Calculations on a Si atom (in C4H12NOSi; bonded to O, N and C, and to O of the surface) of the adsorbed product of the step O-SiMe2(NMe2)* + N2O → O-SiMe(NMe2)(OMe)* + N2 (earlier: SiMe2(NMe2)2 binds at O-H and loses NMe2 as HNMe2) on α-cristobalite SiO2(101) with 4.9 single silanols per nm² (coverage 0.61 per nm²) with PBEsol ΔSCF on r2SCAN+rVV10 geometries (remark: its lab check passed, but had no case like this; the product may have lower forms) yield a Si 2p3/2 core-level binding energy (CLBE, from the surface's pre-adsorption vacuum level, aligned to one measured peak) of 107.59 eV and a ΔBE(Si 2p3/2) vs. the substrate peak of -0.82 eV.
With a collision-limit estimate on CCSD(T)//PBE0-D3(BJ), we obtain for the gas-phase reaction SrMe2 → SrMe + Me (remark: not checked against measurements) a common logarithm of an upper bound on the high-pressure-limit rate constant in s⁻¹ at 200 °C of -5.1, a common logarithm of an upper bound on the high-pressure-limit rate constant in s⁻¹ at 300 °C of -1.4 and a common logarithm of an upper bound on the high-pressure-limit rate constant in s⁻¹ at 400 °C of 1.2.
With HISS, we obtain for Pt substituting for Ga in monoclinic Ga₂O₃ (on Ga bonded to 6 O at 2.00 Å on average, magnetization 0 μB per cell at charge +1 and 1 μB per cell at charge 0) (remark: the host also self-traps holes; such barriers missed their lab check, and real ones can be far lower) a classical hole capture barrier at charge 0 from the configuration coordinate diagram of 0.93 eV and a nonradiative hole capture barrier in the Marcus approximation, charge state 0 before capture of 0.85 eV.
Calculations on the gas-phase reaction Zr(OiPr)4 → Zr(OiPr)3 + OiPr with ωB97M-V//PBE0-D3(BJ) (remark: not checked against measurements) yield a reaction enthalpy for bond cleavage at 298 K of 479.3 kJ/mol, a ΔG (298 K, 1 bar) of 421 kJ/mol, a ΔG (500 K, 1 bar) of 377 kJ/mol and a ΔG (700 K, 1 bar) of 334 kJ/mol.
Calculations on the etch step (*Si)2(*SiH)SiH + HF(g) + H2O(g) → (*Si)(*SiH)SiHF + *SiH + H2O(g) (HF breaking the Si-Si back bond, with H2O as the proton's relay) on Si(100)-(2×1) surface with every surface dimer terminated by one H per atom (simulation cell with a 1.18 nm² cross-section parallel to the surface) with ωB97M-V//r2SCAN+rVV10 (remark: not checked against measurements) yield a total adsorption energy of both molecules before reaction, negative if bound of -0.74 eV, an overall reaction energy, separated reactants to separated products of -0.53 eV, a reaction energy from the separated reactants to the adsorbed products, before desorption of -0.91 eV and an E_des of the gaseous product of 0.37 eV.
Calculations on the hcp Ru(0001) / 2 atomic planes of bcc Mo(110) / hcp Ru(0001) junction (lowest layer named first, shared in-plane supercell holding 15:14:15 surface cells, peak strain 1.8%, angle between close-packed rows across the lower interface 11°, across the upper 11°) with r2SCAN meta-GGA (remark: an idealized interface) yield a σ_Bader(Ru, bottom) of -3.1 e/nm², a Bader net charge per nm² of interface, Mo of 6.2 e/nm² and a σ_Bader(Ru, top) of -3.1 e/nm².
With r2SCAN meta-GGA, we obtain for hydrogen interstitial defect in a-In-Ga-O, In/Ga = 2/1 (180-atom supercell, sample 5) (remark: a learned potential made the glass; not checked against measurements; the RPA puts such levels lower in energy; the trap may ionise in a larger cell) a CTL (+1/-1) depth from the CBM, most stable site at each charge of -1.04 eV.
With r2SCAN meta-GGA, we obtain for S substitution for Si at the (112)[1-10] symmetric tilt GB in C11b-type MoSi₂ (substituted for the most compressed Si atom, one solute atom per 0.82 nm² of grain boundary) (remark: not checked against measurements) an impurity segregation energy with respect to a substitutional lattice site in bulk MoSi₂ (negative if bound) of -0.14 eV.
Calculations on a Ga atom (bonded to 5 O; 3.55 Å from the defect) at an O vacancy (charge +2; the missing O was bonded to 2 In and 1 Zn; nearest metals In at 2.2 Å, In at 2.5 Å, Zn at 2.7 Å, Ga at 3.4 Å and Ga at 3.5 Å) in amorphous 1:3:2 indium-gallium-zinc oxide with LAK on r2SCAN geometries (remark: such values missed their lab check; a learned potential made the glass; includes a lasting rearrangement of the glass; the sign means little, as η is near 1) yield a ⁷¹Ga quadrupole coupling C_Q (eQV_zz/h) of -18.3 MHz.
Calculations on the reaction Ti(CH3CH(CH3)OH)(CH3CH(CH3)O)2(NH)* → Ti(CH3CH(CH3)O)2(NH)* + CH3CH(CH3)OH* on N/Ti-terminated TiN(100) with r2SCAN+rVV10//rev-vdW-DF2 (remark: this method puts whole depositions too far uphill) yield a reaction energy with each species adsorbed separately of 0.50 eV.
With r2SCAN meta-GGA, we obtain for Zn-site-doped InGaZnO₄ (R3m, Nb/(Nb + Zn) = 6.25 at.%, N_Nb = 7.7×10²⁰ cm⁻³) (crystal with separate Ga and Zn layers, neutral dopants in a periodic supercell, undoped r2SCAN lattice parameters, without SOC) (remark: the same calculation in HSE06 missed its lab check; the band is ill-defined, so it's taken as rigid; dopant states pin the Fermi level, so the carrier count is an estimate) an EF − EV of 3.049 eV and an upward shift of the absorption onset energy of 1.308 eV.
With ωB97M-V//ωB97X-D3(BJ), we obtain for the product complex of the gas-phase reaction Si(CH3)2(N(CH3)2)2 + SiH(OSiH3)3 → SiH(CH3)2(N(CH3)2) + Si(OSiH3)3(N(CH3)2) (singlet; second reactant: a molecular model of a hydride; surface modeled: silica) (remark: not checked against measurements) a H(298 K) − ΣH(free reactants, 298 K) of -35.8 kJ/mol.
With rev-vdW-DF2, we obtain for CHC-covered Si-terminated IrSi(011) (cell axes b < a < c) (1.57 nm² of surface per periodic cell) (remark: the surface itself rearranges; a forced packing, past saturation) a φ (coverage 12.7 nm⁻²) of 3.29 eV and a mean atoms-in-molecules (Bader) net charge per adsorbate at 12.7 per square nanometre of -0.83 e.
Calculations on a W interstitial defect in LiNbO3-type TaLiO₃ with HSE06 hybrid DFT (remark: a lower state may be missing; spin-orbit coupling matters here, and is left out; less sure for a partly filled d or f shell; a charge may not be stable; the host's gap is unsure; the guest may have taken a host atom's site; this method missed its lab check) yield a triple donor level (3+/2+) above Ev of 4.23 eV, a triple donor level (3+/2+) below Ec of 1.26 eV, a double donor level (2+/+) above Ev of 4.45 eV and a double donor level (2+/+) below Ec of 1.04 eV.
Calculations on the Cr + Ga system (two neutral atoms in free space) (lowest state found, E(AB) − E(A) − E(B)) with scalar-relativistic MP2 (remark: not checked against measurements) yield a potential energy of interaction with the atoms 2.2 Å apart of -0.226 eV and a potential energy of interaction with the atoms 2.4 Å apart of -0.631 eV.
Calculations on the Si-N bond-breaking reaction in wet etching of silicon nitride (modeled as a Si(NH₂)₃-N(SiH₃)₂ cluster) by aqueous HF₂⁻ with NH₄⁺ (extra explicit H2O: 3, etchant: 1 mol/L, preassociated, mechanism: associative) with PBE0-D3(BJ)/SMD//B3LYP-D4 (remark: this method missed its lab check; probably overstates the barrier, as another protonated group would leave first; a lower path may exist; ωB97M-V's Si-N barriers are far below those from measured etch rates) yield a Gibbs free energy barrier at 25 °C (largest rise from the reactants or any preceding minimum, including off-path minima) of 96.0 kJ/mol and a lg(k/s⁻¹) per bond from Eyring theory at 25 °C and c(preassociated etchant) = 1 mol/L of -4.0.
Calculations on *IrO₂ → *IrO + *O over Ir(211) with RPBE//rev-vdW-DF2 (remark: this method puts whole depositions too far uphill) yield a reaction energy with each species adsorbed separately of -1.19 eV.
Calculations on Ru(C2H5)Cp(CO)2 adsorbed on Ru(0001) precovered with 5.0 C2H5 per nm² (1.59 nm² of surface per periodic cell) with RPBE//rev-vdW-DF2 (remark: the same calculation in rev-vdW-DF2 missed its lab check on clean surfaces; the layer rearranges into a higher form than its reference, and a lower one may exist; the search may have missed a lower arrangement of the layer; it binds differently on the clean surface) yield a change in adsorption energy relative to the clean surface (positive = weaker binding) of 3.04 eV.
With transition-state theory on rev-vdW-DF2//r2SCAN+rVV10, we obtain for the reaction [C5H7O2]* + Mo(MeCp)(CO)2(NO) → [C5H7O2]Mo(MeCp)(CO)(NO)* + CO (Mo(MeCp)(CO)2(NO) = dicarbonyl(methylcyclopentadienyl)(nitrosyl)molybdenum) at a full inhibitor layer of acetylacetone (enol) (bound by Hacac → C5H7O2* + ½ H2; 2.7 per nm²) on clean (110) facet of W (1.48 nm² slab cell, gas phase at 10 Pa) (remark: not checked against measurements; a spectator ligand has slipped on or left its metal; an unconfirmed saddle; the separated products may be too high; with estimated vibrations) a log10 of the net turnover frequency in s⁻¹ at 150 °C, neglecting competing reactions of -30.5, a log10 of the net turnover frequency in s⁻¹ at 250 °C, neglecting competing reactions of -25.7 and a log10 of the net turnover frequency in s⁻¹ at 350 °C, neglecting competing reactions of -22.3.
Calculations on the reaction O-H* + Mo(PhEt)2 → O-Mo(PhEt)(PhEt·H)* (Mo(PhEt)2 = bis(ethylbenzene)molybdenum) on amorphous TiO₂ with 4.1 OH per 100 Å² of surface (1.46 nm² slab cell, gas phase at 10 Pa) with transition-state theory on optB88-vdW//r2SCAN+rVV10 (remark: r2SCAN+rVV10 missed its lab check on sticking probabilities; a lower path may exist; a spin crossing wasn't calculated; a structure isn't fully relaxed; an electron probably moves on adsorption; its electronic state is in doubt; one patch of a glass that a learned potential made; the adsorbed molecule is an ion; the path was followed in a higher electronic state) yield an Arrhenius activation energy Ea with the adsorbed state as initial state, T = 250 °C of 1.30 eV, a base-10 logarithm of the unimolecular rate constant from the adsorbed state in s⁻¹ at 250 °C of -0.1 and a log10 of the site-normalized forward reaction rate in s⁻¹ at 250 °C, treating the reaction as irreversible of -0.1.
Calculations on the Ta(NH₂)Cl adsorbate on an ε-TaN(10-11) slab with N termination with rev-vdW-DF2 yield a net QTAIM charge on the adsorbate of 0.48 e, a ΔΦ_ads at an area of 1.12 nm² per adsorbate of 0.13 eV and a harmonic ν_max of the adsorbate of 3412 cm-1.
With r2SCAN+rVV10//rev-vdW-DF2, we obtain for the reaction TiCl* + H* → Ti* + HCl* on Al-terminated γ-TiAl(110) (remark: this method puts whole depositions too far uphill; the energy of spin polarization is rev-vdW-DF2's; the slab's lower magnetic state isn't used) a reaction energy with each species adsorbed separately of 2.76 eV.
With r2SCAN meta-GGA, we obtain for a-InGaZnO₄ with interstitial H (total charge +1, hydroxyl with metal–O distances 1.93 Å (Zn), 2.13 Å (In), 2.17 Å (Zn), H lying 1.81 Å from the nearest other O) (remark: a learned potential made the glass; this method's wavenumbers just missed their lab check) a harmonic vibrational frequency of the O-H stretch of 3469 cm-1, a d(O–H) of 0.979 Å and a net atomic charge of H from Bader analysis of 0.61 e.
With transition-state theory on r2SCAN+rVV10, we obtain for MoCl5 adsorbed on a full inhibitor layer of 1-hexyne (bound by BuCCH → C6H9* + ½ H2; 5.9 per nm²) on clean (110) facet of Mo (cell footprint 1.54 nm²) (remark: not checked against measurements; the adsorbed precursor is ionized, so this holds only at about one per cell; with estimated vibrations) a kB T² d ln k_des/dT for molecular desorption at 400 °C of 0.98 eV, a lg(A/s⁻¹) for desorption of the undissociated molecule, T = 400 °C of 16.8, a base-10 logarithm of the rate constant for desorption of the intact molecule in s⁻¹ at 250 °C of 7.4, a base-10 logarithm of the rate constant for desorption of the intact molecule in s⁻¹ at 400 °C of 9.5 and a base-10 logarithm of the rate constant for desorption of the intact molecule in s⁻¹ at 550 °C of 10.9.
Calculations on Br–H bond cleavage (HBr* → Br* + H*) on Si-terminated C49-TiSi₂(021) in the a < c < b axis setting with r2SCAN+rVV10//rev-vdW-DF2 (remark: the same calculation in rev-vdW-DF2 missed its lab check) yield an activation barrier relative to the adsorbed reactant of 0.02 eV and an ETS relative to the gas-phase reactant of -0.25 eV.
Calculations on LaNi2Si (R-3m) ((10-11) top surface, current along [-12-10], single crystal with fully diffuse surfaces) with r2SCAN + a Boltzmann size-effect model (remark: not checked against measurements; its bulk resistivity comes from a calculation that missed its lab check) yield a line resistivity at 295 K (5 nm CD, aspect ratio 1) of 27.9 micro-ohm cm, a line resistivity at 295 K (10 nm CD, aspect ratio 1) of 19.8 micro-ohm cm and a line resistivity at 295 K (20 nm CD, aspect ratio 1) of 15.8 micro-ohm cm.
With r2SCAN (VASP), we obtain for In_Al at the ISF on the (111) plane in AlSb (F-43m, cubic) (q = 0) (remark: not checked against measurements) an E_seg at the site nearest the fault plane, negative for binding of -0.018 eV.
Calculations on the reaction N-AlMe2* + NH3 + NH3 → N-AlMe(NH2)* + CH4 + NH3 (co-reactant's ligand exchange; following N-H* + AlMe3 → N-AlMe2* + CH4; the grafted Al is bonded to one N and two NH2 of the surface) on β-Si3N4(0001) with 6.0 NH2 and 6.0 NH per nm² (1.50 nm² cell) with transition-state theory on r2SCAN+rVV10 (remark: this method missed its lab check on barriers) yield a log k (base 10, s⁻¹) referenced to the adsorbed state, T = 100 °C of -7.6, a log k (base 10, s⁻¹) referenced to the adsorbed state, T = 200 °C of -3.7, a log k (base 10, s⁻¹) referenced to the adsorbed state, T = 300 °C of -1.1 and a log k (base 10, s⁻¹) referenced to the adsorbed state, T = 400 °C of 0.7.
Calculations on Cu(hfac)2 adsorbed on Al-terminated θ-CuAl2(001) precovered with 1.1 hfac per nm² (1.83 nm² cell, hfac: hexafluoroacetylacetonate) with rev-vdW-DF2 (remark: the surface itself rearranges; the layer rearranges into a higher form than its reference, and a lower one may exist) yield a shortest Cu-Cu bond length at the adsorbate/surface interface of 2.42 Å, a d_min(Cu–Al), adsorbate Cu to surface Al of 2.51 Å, a d_min(O–Al), adsorbate O to surface Al of 1.77 Å, a d_min(C–Al), adsorbate C to surface Al of 2.09 Å, a d_min(F–Al), adsorbate F to surface Al of 2.14 Å and a d_Cu–O of the adsorbed species of 2.10 Å.
With TASK, we obtain for a regular near-interface Si-Si bond in a nitrided-SiO₂/Si(001) stack (1.2 Å deep in the Si from interface 1, site with 1 N and 3 Si bonds) (remark: one site in one model; shallow levels aren't counted) a stable charge state throughout the Si band gap of 0.00 e.
Calculations on an O atom (bonded to 2 In and 2 Ga; 3.09 Å from the defect) at an O vacancy (charge 0; the missing O was bonded to 1 In and 2 Ga; nearest metals Ga at 1.6 Å, In at 2.2 Å, Ga at 3.1 Å, Ga at 3.7 Å and In at 3.8 Å) in amorphous In-Ga-O with In:Ga = 1:1 with HSE06 on r2SCAN geometries (remark: such values missed their lab check; a learned potential made the glass) yield a ¹⁷O quadrupolar coupling constant C_Q of 2.69 MHz.
With r2SCAN-D4//PBE0-D3(BJ), we obtain for the gas-phase reaction InMe2(StBu) → InMe2 + StBu (remark: not checked against measurements) a reaction enthalpy for bond cleavage at 298 K of 298.4 kJ/mol.